DFT results

* YUF6 (space group Fm-3m): r²SCAN+U F 2p electron count per atom (filled states) 5.5, centroid of the occupied F 2p PDOS (E_VBM = 0) -6.79 eV
* CaGdO(BO3) (space group Pnma): r²SCAN magnetization M 0.00 μ_B/atom